Within DFT (LDA), Mg2Mn2SSeTe2 (P4mm) (on the lattice of Mg2Zn2SSeTe2) is found to have a net magnetic moment μ of 1.22 μB per atom.